LiScSe₂ in Fd3̄m | r2SCAN+rVV10 | enthalpy of formation -1.8 eV atom⁻¹
Ca₃BiBr₃ in Pm3̄m | r2SCAN+rVV10 | m*_DOS,e 1.28 m_e | electron effective mass in the lightest direction 0.53 m_e | electron effective mass in the heaviest direction 0.53 m_e | energy of the next band above the CBM at the same k-point, relative to the CBM 0.00 eV | hole DOS mass 0.91 m_e | minimum eigenvalue of the hole effective-mass tensor 0.47 m_e
MgPdIn in F4̄3m, wavelength: 633, thickness: 10 | PBEsol | lowest of the three principal plasma energies 7.57 eV | ratio of the second-largest to the largest principal plasma energy 1 | reflectivity at 633 nm 89 % | −ε′/ε″ (633 nm) 3.85 | CIE 1976 lightness (L*) 94 | a* -8
PbGeSe₂ in R3̄m | r2SCAN+rVV10 | magnetization M 0.0 Bohr magnetons per atom
LiCa2PtN2 in Pmmm | r2SCAN+rVV10 | mean atomic volume 16 Å³/atom
LuCdIn2 in P4/mmm | PBEsol | phonon-limited electrical resistivity at 300 K in the lowest-resistivity direction 9.41 μΩ·cm | maximum-to-minimum directional resistivity ratio 1.07 | Ziman resistivity ρe-ph at T = 77 K 2.02 μΩ·cm | phonon-limited TCR at 300 K 0.345 % per K | Drude relaxation time at 300 K 15.9 fs | ħω_p (PBEsol) 5.58 eV
HoAg₂Al in Fm3̄m | PBEsol, Reuss's bound at 300 K | PBEsol-calculated K_Reuss at 300 K 91.7 GPa
La₃Ga in Pm3̄m | PBEsol with the coupling to phonons | linear specific heat coefficient 38.23 mJ/(mol K²)
Li8SnO6 in Cm | HSE06 | theoretical direct gap Eg^dir 4.12 eV | D_calc 3.01 g/cm^3 | formation energy ΔEcp relative to the most competing phases 84 meV/atom
RbSnIBr2 in P4/mbm | r2SCAN+rVV10 | theoretical bandgap 0.6 eV
xenotime-type scandium arsenate | r²SCAN | magnetization M 0.0 Bohr magnetons per atom
BaCuAs in P63/mmc | HSE06 | mean atomic volume 25 Å³/atom
lanthanum dioxymonocyanamide in P3̄m1 | DD-r2SCANH with spin-orbit coupling | lowest direct band-to-band transition energy minus band gap in DD-r2SCANH 0.00 eV
double perovskite Ba₂ScSbO₆ | r²SCAN | average effective mass of the heavier carrier 2.01 m_e | average effective mass m* of the heavier charge carrier relative to that of the lighter one 3.37
SrSbO2Cl in Cmcm | DD-r2SCANH with spin-orbit coupling | theoretical bandgap 5.3 eV
β-bismuth monoiodide in C2/m | r²SCAN | mh* along the heaviest direction 13.69 m_e | splitting between the top two valence bands at the VBM 0.56 eV | minimum interband spacing to the next-higher band over near-edge electron states 0.34 eV | minimum energy spacing between the highest and second-highest valence bands near the band edge 0.41 eV | limited electron density-of-states effective mass (r2SCAN) 0.35 m_e